According to DFT-r2SCAN, GdNiAl₂ (130) in Cmcm, #63 has a ΔE‡_diss(NH₃*, r²SCAN) of 0.86 eV, a dissociative adsorption barrier of gas-phase NH₃ (r2SCAN) of 0.00 eV, a final-state energy for NH₃ dissociation onto adjacent sites (r2SCAN) of -1.92 eV, a TS energy for NH₃ bond scission calculated with the r2SCAN meta-GGA of -0.15 eV and an adsorption energy of the undissociated NH₃ molecule with the r²SCAN meta-GGA of -1.01 eV.
At the DFT-r2SCAN level, Tm₃Cu₄Si₄ (017) in Immm, #71 (remark: on (017), nearest to Cu and Tm) shows a ΔE‡_diss(NH₃*, r²SCAN) of 0.88 eV and a TS energy for NH₃ bond scission calculated with the r2SCAN meta-GGA of -0.28 eV.
At the DFT-r2SCAN level, the (001) surface of ScFe2Si2 in I4/mmm (remark: on (001), nearest to Sc and Si) shows a ΔE‡_diss(NH₃*, r²SCAN) of 0.71 eV, a TS energy for NH₃ bond scission calculated with the r2SCAN meta-GGA of -0.39 eV and a final-state energy for NH₃ dissociation onto adjacent sites (r2SCAN) of -1.10 eV.
According to DFT-r2SCAN, HoCuP₂ (112) in P4/nmm, #129 (remark: on (112), nearest to Ho and P) has a ΔE‡_diss(NH₃*, r²SCAN) of 1.21 eV, a dissociative adsorption barrier of gas-phase NH₃ (r2SCAN) of 0.08 eV, a final-state energy for NH₃ dissociation onto adjacent sites (r2SCAN) of -0.01 eV and a TS energy for NH₃ bond scission calculated with the r2SCAN meta-GGA of 0.08 eV.
According to DFT-r2SCAN, EuNiIn₂ (112) in Cmcm, #63 has a ΔE‡_diss(NH₃*, r²SCAN) of 0.92 eV, a dissociative adsorption barrier of gas-phase NH₃ (r2SCAN) of 0.03 eV, a final-state energy for NH₃ dissociation onto adjacent sites (r2SCAN) of -0.98 eV, a TS energy for NH₃ bond scission calculated with the r2SCAN meta-GGA of 0.03 eV and an adsorption energy of the undissociated NH₃ molecule with the r²SCAN meta-GGA of -0.88 eV.